* CrPSe2S2 [C2/m, no. 12]: HSE06 calculated minimum direct band gap 1.95 eV
* RuXeF7 [P21/c, no. 14]: HSE06 calculated minimum direct band gap 3.59 eV
* KSrTiF6 [Imma, no. 74]: HSE06 calculated minimum direct band gap 3.26 eV
* Ba2PdNpS6 [C2/m, no. 12]: HSE06 calculated minimum direct band gap 1.24 eV
* Cs2ThUS6 [Fm-3m, no. 225]: HSE06 calculated minimum direct band gap 1.79 eV, calculated band gap including spin-orbit coupling 1.31 eV, calculated Eg^dir (with SOC) 1.47 eV
* K2UNp2Te6 [C2/m]: HSE06 calculated minimum direct band gap 1.48 eV
* NaLiS [Pnma, no. 62]: r2SCAN calculated minimum direct band gap 4.03 eV
* RbEu(SO4)2 [C2/c]: HSE06 calculated minimum direct band gap 2.92 eV
* ordered KLiTe0.5Se0.5 [P4mm, no. 99]: HSE06 calculated minimum direct band gap 3.32 eV, calculated band gap including spin-orbit coupling 3.09 eV, calculated Eg^dir (with SOC) 3.09 eV
* Pb3O(BO3)F [Pbcm, no. 57]: HSE06 calculated minimum direct band gap 3.15 eV, calculated band gap including spin-orbit coupling 3.03 eV, calculated Eg^dir (with SOC) 3.03 eV
* Rb3TeO3F3 [R3, no. 146]: HSE06 calculated minimum direct band gap 4.67 eV, calculated band gap including spin-orbit coupling 4.67 eV, calculated Eg^dir (with SOC) 4.67 eV
* CdCl2·2H2O [C2/m, no. 12]: HSE06 calculated minimum direct band gap 5.27 eV, calculated band gap including spin-orbit coupling 5.22 eV
* Cs3FeO4 [Imm2, no. 44]: HSE06 calculated minimum direct band gap 2.31 eV
* KTbHgBr6 [P-31c]: HSE06 (remark: 4f levels left out) calculated minimum direct band gap 3.46 eV, calculated band gap including spin-orbit coupling 3.37 eV, calculated Eg^dir (with SOC) 3.37 eV
* erlichmanite (OsS2): GW (G0W0 from HSE06) calculated minimum direct band gap 1.11 eV, quasiparticle renormalization factor Z at the VBM 0.78, quasiparticle weight at the conduction band minimum 0.81, calculated band gap including spin-orbit coupling 0.65 eV, calculated Eg^dir (with SOC) 0.89 eV [measured: optical gap 2.0 eV (300 K, direct)]
* C6H7N2NaO6 [P-1, no. 2]: HSE06 calculated minimum direct band gap 4.34 eV, calculated band gap including spin-orbit coupling 4.34 eV
* CsFeUN3 [P21/m, no. 11]: HSE06 calculated minimum direct band gap 1.48 eV
* ScMo2O7F [P2/c, no. 13]: r2SCAN calculated minimum direct band gap 3.25 eV
* GdNpO5 [C2/c, no. 15]: HSE06 calculated minimum direct band gap 3.02 eV, calculated band gap including spin-orbit coupling 2.67 eV
* Dy2S3 [Pnma]: HSE06 (remark: 4f levels left out) calculated minimum direct band gap 1.34 eV [measured: band gap 1.77 eV (orthorhombic)]
* LiCu2F4 [P21/m]: r2SCAN calculated minimum direct band gap 0.35 eV
* KHgF3 [Pm-3m, no. 221]: r2SCAN calculated minimum direct band gap 3.85 eV, calculated band gap including spin-orbit coupling 0.96 eV
* V5Sb(PO4)6 [P1, no. 1]: HSE06 calculated minimum direct band gap 1.48 eV, calculated band gap including spin-orbit coupling 1.48 eV
* BaLa4Si3O13 [P63, no. 173]: r2SCAN calculated minimum direct band gap 5.17 eV